First-principles data

PrNdCl6 in P-6 by HSE06 hybrid DFT (remark: 4f levels left out) -> theoretical band gap 5.62 eV
C5H8N2O3 in P2_1 by r²SCAN+rVV10 -> theoretical band gap 4.83 eV
C15H8O7S in P-1 by r²SCAN+rVV10 -> electrons per atom (filled shells, S 3p) 1.1, band centre from the valence band top (filled shells, S 3p) -7.76 eV
CaZnOS in Cmc2_1 by r²SCAN shifted to the HSE06 gap -> refractive index at 589 nm (along a) 2.19, refractive index at 589 nm (along b) 2.09, refractive index at 589 nm (along c) 2.07
RbNaMgTe2 in I-4m2 by r²SCAN+rVV10 shifted to the HSE06 gap -> onset of direct absorption at 1 per μm 2.84 eV, theoretical onset above band gap 0.21 eV, onset of direct absorption at 10 per μm 3.70 eV, direct absorption at 589 nm 0.00 per μm, efficiency of an ideal solar cell 0.5 μm thick by direct absorption 6.2 %
Ca3Au2Si3 in Cmcm by r2SCAN meta-GGA -> interband ε2 (3 eV) 9.8, interband ε2 (5 eV) 6.9
La2Pd6Zn in P-3m1 by r2SCAN meta-GGA -> theoretical band gap 0.00 eV
SrLa2Au in P4mm by r2SCAN meta-GGA -> states at the Fermi level 0.85 per eV per atom
W2IrB2 in Immm by r2SCAN meta-GGA -> resistivity times mean free path along worst axis 18.2 ×10⁻¹⁶ Ω m²
Sr3BiSe4 in I4/mmm by r²SCAN+rVV10 -> states at the Fermi level per eV per atom of its element (Sr 4d) 0.005, states at the Fermi level per eV per atom of its element (Bi 6s) 0.010, states at the Fermi level per eV per atom of its element (Bi 6p) 0.62, states at the Fermi level per eV per atom of its element (Se 4p) 0.045
CaPbMgCl6 in P-31c by r²SCAN+rVV10 -> distance to the next valence band 0.42 eV
Li2SmSbS4 in P2/m by r²SCAN shifted to the HSE06 gap -> refractive index at 589 nm (nearly perpendicular to the bc plane) 2.95, refractive index at 589 nm (along b) 3.22, refractive index at 589 nm (at 6° from c) 3.22